| Formula | Symmetry | Functional | Remark | Result |
|---|---|---|---|---|
| Rb3Nb3O6(BO3)2 | P31m, #157 | hybrid DFT (HSE06) | - | theoretical minimum direct energy gap 4.11 eV; theoretical band gap including spin-orbit coupling 4.05 eV |
| Ca2MgNi4P3 | P-4m2, #115 | DFT (r2SCAN) | - | Fermi-level DOS projected onto Ca 3d orbitals (per eV per Ca atom) 0.31; Fermi-level DOS projected onto Ni 3d orbitals (per eV per Ni atom) 0.67; Fermi-level DOS projected onto P 3p orbitals (per eV per P atom) 0.41 |
| Ca2B5 | C2/c, #15 | DFT (r2SCAN) | - | D(EF) 0.29 per eV per atom |
| AcPuN2I | P21/m | r2SCAN+rVV10 | - | formation energy per atom -1.63 eV atom⁻¹ |
| LaPt2In7 | I4/mmm, #139 | DFT (r2SCAN) | - | volume-normalized absorption cross section of a small nanosphere in water (400–700 nm) 17 μm²/μm³; volume-normalized absorption cross section of a small nanosphere in water (700–1350 nm) 4.4 μm²/μm³ |
| MnPdZn2 | Fm-3m, #225 | DFT (r2SCAN) | - | local magnetic moment on Mn 3.89 μB; local magnetic moment on Pd 0.10 μB; local magnetic moment on Zn -0.05 μB |
| Sc4FePt | C2/c, #15 | DFT (r2SCAN) | - | unsigned on-site spin magnetic moment (Sc, w/ SOC) 0.29 μB; unsigned on-site spin magnetic moment (Fe, w/ SOC) 1.91 μB |
| YMgAg | Pnma | DFT (r2SCAN) | - | bare intraband plasma frequency ħω_p 3.31 eV; lowest principal unscreened plasma frequency 2.44 eV; lowest plasmon excitation energy 11.39 eV; negative of the ratio of the real to the imaginary part of the permittivity at 633 nm 1.0; solar absorptivity of the opaque material 32 %; visible light transmittance of a 10 nm film 38 % |
| Sb5(PO4)6 | P1, #1 | DFT (r2SCAN) | - | hole effective mass at 4 degrees from the direction perpendicular to the ab plane 15 mₑ; mh* at 5° from [110] 40 mₑ; mh* at 8° from [1−10] 48 mₑ |
| Nb2VMo2 | R-3m, #166 | DFT (r2SCAN) | - | real dielectric function ε1(633 nm) -5.1; imaginary permittivity ε″ at 633 nm 30 |
| Pd5TlP | P4/mmm, #123 | DFT (r2SCAN) | - | average Bader charge of Pd -0.10 e; average Bader charge of Tl 0.43 e; average Bader charge of P 0.05 e |
| Y3Ir2AuIn3 | P-62m | DFT (r2SCAN) | metallic, and in good metals electrons carry most of the heat | carrier thermal conductivity at 300 K according to the Wiedemann–Franz law 17 W m⁻¹ K⁻¹; ratio of bulk to shear moduli (K/G) 3.40; longitudinal sound velocity 3.87 km/s; transverse elastic wave velocity vt 1.78 km/s; average sound velocity 2.00 km/s; characteristic Debye temperature Θ 214 K; κph,min 0.53 W m⁻¹ K⁻¹ |